Calculations on cubic cobalt disilicide (space group Fm-3m) with r²SCAN yield a mean net atomic charge of Co from Bader (QTAIM) analysis of -1.16 e and a mean net atomic charge of Si from Bader (QTAIM) analysis of 0.58 e.